crystal  space group  system  method  remark  result
amorphous Ga-Zn oxide (Ga:Zn = 1:1)  -  Ga atom (bonded to 4 O; 3.57 Å from the defect) at interstitial H (charge -1; as H on metal; nearest metals Zn at 1.6 Å, Ga at 2.2 Å, Ga at 2.4 Å, Ga at 2.9 Å and Ga at 3.0 Å)  HSE06 on r2SCAN geometries  such values missed their lab check; a learned potential made the glass; usually not the lowest form at this charge; the sign means little, as η is near 1  ⁷¹Ga quadrupolar coupling constant C_Q 14.1 MHz
HgTaS₂  No. 166  r2SCAN structure  r2SCAN + Boltzmann transport with a constant mean free path  this method missed its lab check; without dispersion, so weakly bound layers or chains may lie too far apart; the lattice has imaginary phonons at 295 K in one or more functionals; so anisotropic that a polycrystal's value can lie far from the mean  ordinary RH at 295 K (H ∥ a, low-field limit, negative if electron-like) -2.23 ×10⁻¹⁰ m³/C; ordinary weak-field Hall coefficient at 295 K with the field along the c axis (negative for electron-like carriers) -3.65 ×10⁻¹⁰ m³/C; direction-averaged ordinary low-field Hall coefficient RH at 295 K (negative for electrons) -2.70 ×10⁻¹⁰ m³/C
Si-H bond cleavage in SiH(SiH₃)₂-H (Si cluster model) by aqueous NH₃  -  3 further explicit waters, etchant at 1 mol/L, an alternative to the lowest path found, direct path with no adduct  ωB97M-V/SMD//B3LYP-D4  this method missed its lab check  Gibbs free energy barrier at 25 °C (largest rise from the reactants or any preceding minimum) 165.9 kJ/mol
(101̄1) symmetric tilt boundary about the [12̄10] axis in hexagonal close-packed Hf  -  -  RPBE  the same calculation in r2SCAN missed its lab check; sensitive to the k-points  specific grain boundary energy 0.169 J m⁻²
bare (110)-oriented tungsten surface  -  surface W atom (bonded to 10 W, and to C of the adsorbate; level with the adsorbate-free surface's top heavy atom; one of 2 alike) beside the adsorbed product of the step RuCp2 → Ru(C5H5)* + C5H5*, coverage 0.88 per nm²  r2SCAN on r2SCAN+rVV10 geometries  the product may have lower forms  W Bader charge (ground state) 0.14 e; net Bader charge of the core-ionized tungsten atom, core-hole charge included -0.45 e; initial-state W 4f7/2 CLS range over like atoms (max − min) 0.19 eV
bare Ru(0001) compared with β-Si₃N₄(0001) terminated by 6.0 OH and 6.0 NH groups per nm²  -  initial uptake of tricarbonyl(trimethylenemethane)ruthenium after the inhibitor (dimethylamino)trimethylsilane (100 Pa; a layer with a one-molecule gap in each cell wherever it stays), precursor at 10 Pa  transition-state theory on optB88-vdW//r2SCAN+rVV10 (no better than guessing on published processes)  r2SCAN+rVV10 missed its lab check on sticking probabilities; first steps on ideal surfaces, not a film's selectivity; the slab has a lower form; this approach missed its lab check on selectivity; uptake on Ru(0001) may be too high; uptake on hydroxylated Si3N4 is rough  decimal log of the ratio of uptake rates on Ru(0001) and on OH-terminated Si₃N₄ at 150 °C 11.2
0.25 ML O(hcp)/Ru(0001)-(2×2)  -  C atom (bonded to H, 2 C and Ru; one of 5 alike) of intact adsorbed RuCpEt(CO)2, coverage 0.99 per nm²  r2SCAN+rVV10  at best metastable, as a reacted form is lower  bond length d(C-H) 1.08 Å; length of the shortest carbon–carbon bond 1.41 Å; C-C bond length (max) 1.44 Å; bond length d(C-Ru) 2.26 Å; z coordinate relative to the highest non-hydrogen atom of the slab without adsorbate 3.2 Å
amorphous InGaZnO4 with 6.9 OH per nm²  -  surface O atom (bonded to Ga and In; accepting an H bond from N; 0.4 Å below the adsorbate-free surface's top heavy atom) beside reacted Ta(NMe2)5 (turned into C10H31N5Ta (with H from the slab, on Ga and O)), coverage 0.86 per nm²  PBEsol ΔSCF on r2SCAN+rVV10 geometries  its lab check passed, but had no case like this; one small patch, and a learned potential made the glass; the surface is metastable, as it has a lower form; other products may be lower  O 1s BE (vs. E_vac of the adsorbate-free surface, one-point calibration to experiment) 534.40 eV; O 1s chemical shift referenced to the substrate's own O 1s line -0.25 eV
adsorbed gold cluster of 2 atoms on the clean W-terminated WC(0001) surface  -  unreacted with the surface  DFT (PBEsol)  the same calculation in r2SCAN+rVV10 missed its lab check  energy of the heaped or upright form less the flat-lying form 1.80 eV
Ti  No. 194  randomly distributed Al_Ti substitutional defects, 6.2 per 100 lattice sites  DFT (PBEsol)  -  typical spacing from one aluminum atom to the closest other aluminum atom 3.83 Å; typical separation of Al from its nearest Ti neighbour 2.81 Å; typical spacing from one titanium atom to the closest other titanium atom 2.81 Å
Cl impurity at a coherent Ir(111)–Ru(0001) interface  -  most stable site, one solute atom per 0.77 nm², matched at 1:1 surface cells, rotated by 0°, Ru strained by 0.5% and 0.5%  DFT (r2SCAN)  an idealized interface, with no sites tried inside the Ru  closest Cl-Ru separation at the solute atom 2.26 Å; closest Cl-Ir separation at the solute atom 2.86 Å; Bader charge on the Cl solute atom -0.38 e; V_Voronoi of the Cl solute 14.5 Å^3
α-Al₂O₃  -  Fe_Al defect, net spin 3 μB at charge +2 and 2 μB at charge +1  DD-r2SCAN + one-dimensional multiphonon theory with HSE06 coupling  such values missed their lab check badly, and real capture can be far faster  hole-capture cross section of the +1 charge state at 300 K, direct multiphonon process 5.9e-20 cm²